## iron uranium sulfide FeU2S5 in C2/c, monoclinic
HSE06 results
computed smallest valence-to-conduction band separation at the same k-point: 1.85 eV